Within PBEsol on HSE06 geometries, a nitrogen–aluminum divacancy (V(N)–V(Al)) in wurtzite AlN [P6₃mc] (charge +1, spin 1/2, about C1 symmetry, nucleus: Al with 4 N at 1.86 to 1.89 Å, 1.86 Å from the atom with the most spin) is found to have an aluminum-27 nuclear quadrupole coupling eQV_zz/h of -3.35 MHz and an integrated spin magnetization in the atom's Voronoi volume of 0.003 electrons.